Computed values

When F3LiSn (P4mm) is calculated with r²SCAN, the net spin moment is 0.00 μB per atom. When RhSbZr (Pnma) is calculated with r²SCAN, the net spin moment is 0.00 μB per atom. When TlFeOF2 (P4/mmm) is calculated with r²SCAN, the net spin moment is 0.00 μB per atom. When Ca4H12Rh3 (Im-3m) is calculated with r²SCAN, the net spin moment is 0.00 μB per atom. When ClOY (R-3m) is calculated with vdW-DF3-opt2, the net spin moment is 0.00 μB per atom. We ran r²SCAN on Cs2F6GaLi (P4/nmm) and found that its net spin moment is 0.00 μB per atom. We ran r2SCAN+rVV10 on Ca2HgO2Cl2 (C2/m) and found that its net spin moment is 0.00 μB per atom. When Cu2PrSi2 (I4/mmm) is calculated with r²SCAN (remark: 4f moments left out), the net spin moment is 0.00 μB per atom. When Pd3Se (I-42m) is calculated with r2SCAN+rVV10, the net spin moment is 0.00 μB per atom. We ran r²SCAN on Bi3SiY4 (I4/mmm) and found that its net spin moment is 0.00 μB per atom. When BiCaNa (P63/mmc) is calculated with r²SCAN, the net spin moment is 0.00 μB per atom. We ran r2SCAN+rVV10 on Li2CdZnSb2 (P-4m2) and found that its net spin moment is 0.00 μB per atom. We ran GGA-PBEsol on Ga3P2Si5 (Pmm2) and found that its net spin moment is 0.00 μB per atom. When Br2SiY2 (P-3m1) is calculated with r2SCAN+rVV10, the net spin moment is 0.00 μB per atom. We ran r²SCAN on Ag2S6Ta3Te (Amm2) and found that its net spin moment is 0.00 μB per atom. We ran HSE on LuAgS2 (I41md) and found that its net spin moment is 0.00 μB per atom. When LaBiOS2 (P21/m) is calculated with rev-vdW-DF2, the net spin moment is 0.00 μB per atom. When MoReRh2 (P4/mmm) is calculated with r²SCAN, the net spin moment is 0.00 μB per atom. We ran r2SCAN+rVV10 on LaSbSr3Te3 (P4/mmm) and found that its net spin moment is 0.00 μB per atom. When Rh2Th (P63/mmc) is calculated with r²SCAN, the net spin moment is 0.00 μB per atom. We ran r2SCAN+D4 on C4H5O2N3 (P1) and found that its net spin moment is 0.00 μB per atom. When MnVN2 (P4/mmm) is calculated with r²SCAN, the net spin moment is 0.00 μB per atom. We ran r²SCAN on Bi2GeWO8 (I-4) and found that its net spin moment is 0.00 μB per atom. We ran r²SCAN on FrUTaO6 (Pnma) and found that its net spin moment is 0.00 μB per atom. We ran optB86b-vdW on Br6NaO2Os2 (Immm) and found that its net spin moment is 0.00 μB per atom. We ran vdW-DF-cx on Tm2GeI2 (R-3m) (remark: 4f moments left out) and found that its net spin moment is 0.00 μB per atom. When Rb2AuBi (Cmcm) is calculated with r²SCAN, the net spin moment is 0.00 μB per atom. When HgK2O4Ti (Amm2) is calculated with r²SCAN, the net spin moment is 0.00 μB per atom. When CaLuPtRh (F-43m) is calculated with r²SCAN, the net spin moment is 0.00 μB per atom. We ran r²SCAN on ClMg2N (I-42d) and found that its net spin moment is 0.00 μB per atom. When BaMg5 (P6/mmm) is calculated with r²SCAN, the net spin moment is 0.00 μB per atom. When MoSi4Ti (F222) is calculated with r²SCAN, the net spin moment is 0.00 μB per atom.